crystal  symmetry  functional  magnetic moment [Bohr magnetons per atom]
Mo3VN4  P6_3mc, hexagonal  GGA-PBE  0.00
MgInGaTe4  P3m1  HSEsol  0.00